Calculated properties

crystal & symmetry & system & method & remark & result & experimental value \\
\hline
AgCrY$_2$C & P4/mmm & Zn$_\text{Ag}$, 1 in 6 & r2SCAN meta-GGA & - & lattice constant a 5.017 Å; lattice constant c 3.892 Å; mean distance from the doped site to its 22 nearest neighbours 3.624 Å; change in volume per atom -0.158 % & - \\
W2MoVO8 & Cmm2 & (100) surface, 10.2 Å film & DFT (PBEsol) & - & density of states within about 0.2 eV of the Fermi level 0.333 states/eV per atom; spin polarisation near the Fermi level 32.34 %; largest spin moment on one atom 1.055 μB & - \\
TiNb2Cu & P4mm & (110) surface, 6.9 Å film & optB88-vdW & - & work function 4.14 eV & - \\
MAX-phase InZr$_2$N & - & Na$_\text{Zr}$, 1 in 16 & r2SCAN meta-GGA & - & lattice constant a 3.307 Å; lattice constant c 14.85 Å; mean distance from the doped site to its 3 nearest neighbours 2.432 Å; change in volume per atom 0.613 % & - \\
PtCoFe & Imm2 & (100) surface plane, 6.6 Å film & DFT (PBEsol) & - & density of states within about 0.2 eV of the Fermi level 1.086 states/eV per atom; spin polarisation near the Fermi level -54.03 %; largest spin moment on one atom 2.983 μB & - \\
diamond cubic Si & - & - & r2SCAN meta-GGA & - & lattice constant a 5.445 Å & a = 5.43 Å (298 K) \\
BaCuCrAs2 (100) & I-4m2 & film thickness 8.1 Å & DFT-LDA & - & net magnetic moment 0.58 μB/atom & - \\
PdPtTe$_3$S & - & 2D form & HSE12s & doubtful & work function 4.31 eV & - \\
AgPdRb$_2$F$_6$ & I4/mmm & neutral Ag$_\text{i}$, 30-atom cell, from the pure elements & r2SCAN meta-GGA & doubtful: it includes the strain energy of another functional's geometry & formation energy 1.98 eV & - \\
AuPdSc$_2$ & P4/mmm & (110) surface plane, 7.0 Å film & HSE06 hybrid DFT & - & density of states within about 0.2 eV of the Fermi level 0.516 states/eV per atom & - \\
Cr$_2$La$_2$CSi$_2$ & I4/mmm & neutral V$_\text{Cr}$, 35-atom cell, from the pure elements & MACE-MPA-0 (machine-learned potential) & - & formation energy 2.40 eV & - \\
In$_3$Zr$_2$Sc & Cmmm & - & DFT (PBEsol) & - & formation energy -0.42 eV/atom & - \\